Compound & Space group & Case & Method & Remark & Result \\
\hline
bare m-HfO$_{2}$(-111) surface & - & C atom (bonded to O and W; one of 5 alike) of intact adsorbed W(CO)6, at a coverage of 0.76/nm² & HSE06 ΔSCF on r2SCAN+rVV10 geometries & its lab check passed, but had no case like this & C 1s BE (vs. E$_{vac}$ of the adsorbate-free surface, one-point calibration to experiment) 292.66 eV \\
clean (10-10) surface of GaN & - & surface N atom (bonded to 3 Ga, and to Si of the adsorbate; level with the adsorbate-free surface's top heavy atom) beside reacted SiH4 (split into SiH3 (on N) and H (on Ga)), at a coverage of 1.01/nm² & PBEsol ΔSCF on r2SCAN+rVV10 geometries & its lab check passed, but had no case like this; other products may be lower & N 1s BE (vs. E$_{vac}$ of the adsorbate-free surface, one-point calibration to experiment) 402.63 eV; N 1s CLS relative to the substrate component 0.55 eV \\
H$_{2}$F$_{3}$⁻-induced Si–O bond scission in Si(CH$_{3}$)$_{2}$(OH)–OSi(OH)$_{3}$ (low-k OSG cluster model) in aqueous solution & - & microsolvated by 3 extra waters, 1 mol/L etchant, associative route & r2SCAN-D4/SMD//B3LYP-D4 & this method missed its lab check; the change with temperature is unreliable & log10 of the per-bond transition state theory rate in s⁻¹ at 80 °C in 1 M etchant 1.6 \\
the first transition state in the aqueous cleavage of the Sn-O bond of SnF3-OSi(OH)3 (a cluster model of a silicate of Sn) by H2O2 (keeping its O-O bond) & - & 3 further explicit waters, etchant at 1 mol/L, a path on which the metal first binds the new group; at this point: Sn-O forms & B3LYP-D4/C-PCM & - & Sn-O bond distance (bond to the leaving group) 1.983 Å; imag. freq. (abs. value) 48 cm^-1; Sn-O distance (forming bond) 2.652 Å; bond angle between the attacking and departing groups 89 deg \\
HCHO adsorbed on Ru(0001) precovered with 2.9 CH2CHCH2 per nm² & - & 1.02 nm² cell & r2SCAN+rVV10//rev-vdW-DF2 & the same calculation in rev-vdW-DF2 missed its lab check on clean surfaces & binding energy to the surface (negative if bound) -1.75 eV; change in adsorption energy relative to the clean surface (positive = weaker binding) -0.14 eV \\
α-cristobalite SiO$_{2}$(101) with a single-silanol density of 4.9 nm⁻² & - & reaction O-Ta(NMe2)4* + N2H4 → O-Ta(NMe2)3(NHNH2)* + HNMe2 (co-reactant's ligand exchange; following O-H* + Ta(NMe2)5 → O-Ta(NMe2)4* + HNMe2; the grafted Ta is bonded to one O of the surface), 1.63 nm² supercell & HSE06-D3(BJ)//r2SCAN+rVV10 & r2SCAN+rVV10 missed its lab check on barriers; a barrierless path may exist; a higher saddle may lie on the way; the saddle covers only a later part of the step; the saddle covers only part of the step & E$_{a}$,rev (from adsorbed products) 0.10 eV \\
amorphous oxide of In and Ga in the atomic ratio 2:1 & - & O atom (bonded to 4 In; 3.54 Å from the defect) at an O vacancy (charge +2; the missing O was bonded to 2 In and 1 Ga; nearest metals In at 2.2 Å, In at 2.2 Å, Ga at 2.9 Å, In at 3.1 Å and Ga at 3.2 Å) & LAK on r2SCAN geometries & such values missed their lab check; a learned potential made the glass & oxygen-17 quadrupolar coupling C_Q 2.80 MHz \\
rhombohedral lanthanum aluminate & - & substitutional magnesium impurity at the aluminum site & DFT-HSE06 & a lower state may be missing; the carriers may be the host's own; a charge may not be stable; a further charge may be stable; not checked against measurements & most positive stable charge 1 e \\
SiO2 on Si0.75Ge0.25(001) strained to Si & - & O atom (bonded to 2 Si at 1.61 to 1.68 Å with an angle of 134°; 3.3 Å from the defect's centre; 0.8 Å into the amorphous SiO2 from the interface) at a Si dangling bond (backed by three Si) (charge -1; 0.5 Å into the Si0.75Ge0.25 from the interface) in a stack & HSE06 ΔSCF & atoms' shifts narrowly missed their lab check; one small model of the interface; the alloy is an ordered stand-in & O 1s CLS vs. mean BE inside defect-free a-SiO$_{2}$ -1.70 eV \\
hafnium carbide & Fm-3m & cadmium diffusion via vacancies, substitutional on the C site, paired with a C vacancy, chemical potentials limited by the elemental phases or spontaneous vacancy formation, competing compounds neglected & DFT-r2SCAN & this method missed its lab check; diffusion in real samples may be far faster & Q with thermal equilibrium vacancies (Hf-rich limit) 3.73 eV; Q with thermal equilibrium vacancies (C-rich limit) 5.18 eV \\
silicon & - & interstitial silicon neighboring substitutional boron, total magnetization (μB): 0 for q = +1, 1 for q = 0 & DD-r2SCAN & one charge is never the lowest (negative U); from an extrapolated curve; such values missed their lab check & Franck–Condon relaxation energy in charge state 0 after a vertical transition from charge state +1 0.68 eV; Huang–Rhys factor on the q = 0 potential energy surface, starting from the q = +1 structure 31 \\
diamond (110) face with all other surface sites capped by H atoms & - & reaction H(g) + Cl* → HCl(g) (abstraction by a radical) at a surface C atom, neighbouring C site occupied by H, cell area 1.07 nm² & r2SCAN+rVV10 & not checked against measurements & reaction energy from separated reactants to separated products -1.49 eV; energy of the adsorbed products relative to the separated reactants, before desorption -1.69 eV; desorption energy of the volatile product 0.21 eV \\